DFT results

| Formula | Symmetry | System | Functional | Enthalpy relative to the Pmma structure [meV/atom] |
|---|---|---|---|---|
| ordered Sn₀.₅Ge₀.₅ | F-43m, No. 216 | at a pressure of 6 GPa | DFT (LDA) | -28.61 |